Calculated properties

## rhombohedral ordered Ge0.4Si0.6 (space group R3m)
AM05 results
remark: doubtful: it includes the strain energy of another functional's geometry
formation energy from the elements: 0.0 eV atom⁻¹

## Ag2CuAuGa8 (space group I4/mmm)
BEEF-vdW results
formation energy from the elements: 0.0 eV atom⁻¹

## rhombohedral OsRu3Se8 (space group R-3)
PBEsol results
formation energy from the elements: -0.4 eV atom⁻¹

## orthorhombic HfTa3Pt8 (space group Immm)
PBEsol results
formation energy from the elements: -0.8 eV atom⁻¹

## rhombohedral In2GaP3 (space group R3)
HSE06 results
formation energy from the elements: -0.4 eV atom⁻¹

## tetragonal Sc2ZrZn (space group P4mm)
r2SCAN+SOC results
formation energy from the elements: -0.2 eV atom⁻¹

## monoclinic Ba3Cd2Sb4 (space group C2/m)
r2SCAN+D4+SOC results
formation energy from the elements: -1.0 eV atom⁻¹

## tetragonal Ca4Sc4Ga2O13 (space group I-42m)
PBEsol results
formation energy from the elements: -2.9 eV atom⁻¹

## CuHg2AlSe4 (space group I-42m)
PBEsol results
formation energy from the elements: -0.4 eV atom⁻¹

## tetragonal ScZrSn (space group I4mm)
PBEsol results
formation energy from the elements: -0.5 eV atom⁻¹

## tetragonal La2CuGaAl6 (space group P4mm)
r2SCAN results
formation energy from the elements: -0.5 eV atom⁻¹

## CaHfN2 (space group R-3m)
HSE06 results
formation energy from the elements: -1.7 eV atom⁻¹

## Sc2S3 (space group C2/m)
r2SCAN+D3(BJ) results
formation energy from the elements: -2.3 eV atom⁻¹
expt.: Sc2S3 (Fddd): formation enthalpy -1171.5 kJ/mol (298 K)

## Ti2HfSn (space group Cmcm)
AM05 results
remark: doubtful: it includes the strain energy of another functional's geometry
formation energy from the elements: -0.3 eV atom⁻¹

## cubic ZrOsIrAl (space group F-43m)
r2SCAN results
formation energy from the elements: -0.9 eV atom⁻¹

## Zr3IrAu2Zn3 (space group P-62m)
HSE06 results
formation energy from the elements: -0.5 eV atom⁻¹

## orthorhombic Zr2PdSi2 (space group Immm)
r2SCAN results
formation energy from the elements: -1.0 eV atom⁻¹

## tetragonal ordered MgMnSe0.5Te1.5 (space group P-4m2)
PBEsol results
remark: not the ground state
formation energy from the elements: -0.4 eV atom⁻¹

## monoclinic ordered LaLuP0.5Sb0.5Bi (space group P2/m)
r2SCAN+SOC results
formation energy from the elements: -1.2 eV atom⁻¹

## In3AlSe6 (space group Cm)
rVV10 results
formation energy from the elements: -0.5 eV atom⁻¹

## tetragonal Y3RuAu2 (space group P4/mmm)
vdW-DF3-opt2 results
formation energy from the elements: -0.7 eV atom⁻¹

## tetragonal TiGeAs (space group I4mm)
r2SCAN+SOC results
remark: doubtful: it includes the strain energy of another functional's geometry
formation energy from the elements: -0.5 eV atom⁻¹

## rhombohedral ordered Cd0.5Zn0.5Te (space group R3m)
BEEF-vdW results
formation energy from the elements: -0.4 eV atom⁻¹

## Sr2ScAg3 (space group P4/mmm)
WC results
formation energy from the elements: -0.2 eV atom⁻¹